Simulation summary

According to HISS, RuIrCo3 (Imm2) has a calculated band gap of 0.0 eV.
At the HSE06 level, a Pd2Ga2Al(0001) slab (P-3m1) (film thickness 10.3 Å) shows a calculated band gap of 0.0 eV.
According to HSE12+SOC, a (110)-cut slab of HfTiNbSn (thickness of about 12 Å, with substitution of the outermost Sn by In) has a calculated band gap of 0.0 eV.
At the PBEsol+DMFT level, MnBeSe2 (P-4m2) shows a calculated band gap of 2.8 eV.
At the LDA level, a (11-20)-cut slab of IrCu3Al6 (thickness of about 8 Å, with substitution of the outermost Al by Ti) shows a calculated band gap of 0.0 eV.
According to HSE06, Ti3Sn5O16 (C2) has a calculated band gap of 4.7 eV.
At the HSE12 level, a (110)-cut slab of Zr3Fe2Rh (film thickness ~9 Å, {110}-oriented with respect to the parent cubic axes) shows a calculated band gap of 0.0 eV.
At the HISS+SOC level, Cs2TiClBr5 (I4mm) shows a calculated band gap of 3.2 eV.
According to HSE06, TaRuCu2 (I4/mmm) has a calculated band gap of 0.0 eV.
According to HISS, a Mg5Pt3(101) slab (I4/mcm) (film thickness 7.0 Å) has a calculated band gap of 0.0 eV.
At the rVV10 level, a (110) film of TiAuZn2 (about 9 Å thick, with Cd for the outermost Zn) shows a calculated band gap of 0.0 eV.
At the HSE12 level, a Cs2IrCl4Br2(100) slab (I4/mmm) (film thickness 14.8 Å) (remark: doubtful: the cells may be in different spin or electronic states, so their differences needn't come from the stated change) shows a calculated band gap of 1.6 eV.
At the HSE06 level, a NbW(111) slab (Fd-3m) (film thickness 18.5 Å) shows a calculated band gap of 0.0 eV.
According to HSE06, a ZrTi6Sb6(10-11) slab (P6/mmm) (film thickness 8.6 Å) has a calculated band gap of 0.0 eV.
According to N12-SX, PtTeCl2 (P-1) has a calculated band gap of 1.8 eV.
At the r2SCAN level, a chi-Fe5C2(001) slab (film thickness 9.7 Å) shows a calculated band gap of 0.0 eV.
According to HSE06, a KO(110) slab (Cmce) (film thickness 7.2 Å) has a calculated band gap of 2.4 eV.
According to HSE12s, Ag2HgGeTe4 (I-42m) has a calculated band gap of 0.3 eV.
According to HSE06, a Ga4AlPSb4(100) slab (Imm2) (film thickness 4.2 Å) has a calculated band gap of 1.2 eV.
According to HSE06, ZrFe4Ge2 (P42/mnm) has a calculated band gap of 0.0 eV.
According to HSE06, a VHfTaC3(100) slab (I4mm) (film thickness 7.8 Å) has a calculated band gap of 0.0 eV.
At the HSE06 level, V5CoPt4 (P4/mmm) shows a calculated band gap of 0.0 eV.
According to r2SCAN+SOC, Zr3Au (P4/mmm) has a calculated band gap of 0.0 eV. When Zr3Au (Pm-3n) is measured, the band gap is 0 eV (a metal, no gap).
According to rVV10, Y2GeCl2 (P-3m1) (remark: doubtful: the gap is so narrow that the bands may be crossed or inverted) has a calculated band gap of 0.0 eV.